Computed values

According to harmonic transition-state theory on r2SCAN+rVV10//rev-vdW-DF2, the reaction Al(CH3)ClF* → Al(CH3)F* + Cl* on Al-terminated D023-ZrAl3(110) (remark: the same calculation in rev-vdW-DF2 missed its lab check on barriers) has a log₁₀ of the forward rate constant k_f (s⁻¹) at 200 °C of 10.9, a log₁₀ of the forward rate constant k_f (s⁻¹) at 300 °C of 11.2, a log₁₀ of the forward rate constant k_f (s⁻¹) at 400 °C of 11.5, a log10(k_rev/s⁻¹) at 300 °C, per site at unit coverages of 11.6 and a log10 of the reaction probability per gas-surface collision at 300 °C of 0.0.